First-principles data

According to r2SCAN+rVV10 shifted to the HSE06 gap, C14H30N4O10 in P-1 has a direct absorption onset at α = 1 μm⁻¹ of 4.49 eV, a calculated absorption threshold measured from the band-gap energy of 0.00 eV, a direct absorption onset at α = 10 μm⁻¹ of 4.49 eV, a direct absorption coefficient at 589 nm of 0.00 per μm and an ideal solar cell efficiency η (thickness L = 0.5 μm, direct absorption) of 0.0 %. According to r2SCAN+U shifted to the HSE06 gap, Cd2F8KMo in P2/m has a direct absorption onset at α = 1 μm⁻¹ of 4.14 eV, a calculated absorption threshold measured from the band-gap energy of 1.28 eV, a direct absorption onset at α = 10 μm⁻¹ of 6.56 eV, a direct absorption coefficient at 589 nm of 0.00 per μm and an ideal solar cell efficiency η (thickness L = 0.5 μm, direct absorption) of 0.5 %.